1. Ni4AuGa3 (P4/mmm), neutral Au vacancy, 32-atom cell: r2SCAN (remark: doubtful: the result may have an error that comes from the set-up or the analysis) average outward displacement of the defect's nearest neighbors -0.070 Å
2. kingstonite (Rh3S4) (C2/m), neutral S vacancy (site 1 of 4), 42-atom cell: r2SCAN average outward displacement of the defect's nearest neighbors -0.008 Å, maximum host-atom displacement 0.096 Å
3. Ca2Pd3Sb4 (I4/mmm, No. 139), neutral Pd-site vacancy (site 2 of 3), 36-atom cell: r2SCAN average outward displacement of the defect's nearest neighbors -0.102 Å, maximum host-atom displacement 0.107 Å
4. MnIr3 (Pm-3m, No. 221), neutral Mn-on-Ir antisite defect, 32-atom cell: PBEsol (remark: doubtful) average outward displacement of the defect's nearest neighbors -0.025 Å, maximum host-atom displacement 0.038 Å
5. Ir3Zn (P-6m2), neutral Ir vacancy (next to 9 Ir and 3 Zn), 36-atom cell: r2SCAN average outward displacement of the defect's nearest neighbors -0.032 Å, maximum host-atom displacement 0.067 Å
6. Na3LuCl6 (R-3), neutral Lu-on-Na antisite (site 1 of 2), 30-atom cell: r2SCAN average outward displacement of the defect's nearest neighbors -0.109 Å, maximum host-atom displacement 0.120 Å
7. CsGaSe2 (C2, No. 5), neutral Se-site vacancy (4-fold site), 32-atom cell: r2SCAN average outward displacement of the defect's nearest neighbors -0.215 Å, maximum host-atom displacement 0.622 Å
8. Mg2IrCu3 (R-3m, No. 166), neutral Cu-site vacancy, 24-atom cell: r2SCAN average outward displacement of the defect's nearest neighbors -0.044 Å, maximum host-atom displacement 0.069 Å
9. Ca2RhPt3 (R-3m), neutral Rh vacancy, 24-atom cell: r2SCAN average outward displacement of the defect's nearest neighbors 0.023 Å, maximum host-atom displacement 0.055 Å
10. Mn5Fe3 (Cmmm), neutral Fe vacancy (next to 4 Fe and 8 Mn), 32-atom cell: r2SCAN (remark: doubtful: the cell may not be fully relaxed) average outward displacement of the defect's nearest neighbors -0.011 Å, maximum host-atom displacement 0.053 Å
11. HfPdNiAl (P-3m1), neutral Pd-on-Hf antisite, 32-atom cell: r2SCAN average outward displacement of the defect's nearest neighbors -0.025 Å, maximum host-atom displacement 0.105 Å
12. Hf3S5Te (P31m), neutral S vacancy (site 1 of 2), 27-atom cell: r²SCAN+D3(BJ) average outward displacement of the defect's nearest neighbors 0.319 Å, maximum host-atom displacement 0.325 Å
13. Hf3MoC2Si2 (P3m1), neutral C vacancy (next to 3 Hf and 3 Mo), 32-atom cell: r2SCAN average outward displacement of the defect's nearest neighbors 0.052 Å, maximum host-atom displacement 0.124 Å
14. PbBiVO5 (P-1), neutral Bi vacancy, 32-atom cell: r2SCAN average outward displacement of the defect's nearest neighbors 0.234 Å, maximum host-atom displacement 0.865 Å
15. Sr2InSn (Fm-3m, No. 225), neutral In-on-Sn antisite defect, 32-atom cell: r2SCAN average outward displacement of the defect's nearest neighbors 0.027 Å, maximum host-atom displacement 0.062 Å
16. Nb12MoAl3 (Pmmm), neutral Nb vacancy (site 1 of 5), 32-atom cell: r2SCAN average outward displacement of the defect's nearest neighbors -0.023 Å, maximum host-atom displacement 0.386 Å